DFT results

LDA run on SnGe3Se3Te (R3m), (11-20) surface, 10.1 Å film (remark: doubtful: it includes the strain energy of another functional's geometry) finished: surface energy = 0.47 J m⁻²
LDA run on YZr2Zn (P4mm), neutral Zr vacancy (next to 1 Y, 4 Zn and 8 Zr), 32-atom cell finished: DOS near EF (about ±0.4 eV) = 1.075 states/eV per atom
MACE-MPA-0 (machine-learned potential) run on Sr₂Ga₃ (Cmcm) finished: compression modulus = 34 GPa
HSE12 run on CoCu₅ (Pm) (remark: doubtful: this method may have relaxed the cell to another structure than the given one) finished: DOS near EF (about ±0.4 eV) = 0.236 states/eV per atom, spin polarization near EF = -5.70 %
r2SCAN+D3(BJ)+SOC run on LaRhSi (P213), (001) surface, 9.5 Å film finished: electron work function = 3.19 eV
r²SCAN run on Pd₂AuCuSn₄, (101̄0) slab, around 11 angstroms thick, outermost tin swapped out for antimony finished: DOS near EF (about ±0.2 eV) = 0.472 states/eV per atom
MACE-MPA-0 (machine-learned potential) run on Mg₂Pt₄AlSi₃ (P4̄m2), neutral Pt vacancy defect (site 1 of 3), relative to the pure elements, supercell of 40 atoms finished: formation energy = 1.71 eV
GGA-PBEsol run on (1 1 0) MnFe₂PdNi₂ surface (P4mm), 3.7 Å thick film finished: magnetization M = 1.96 Bohr magnetons per atom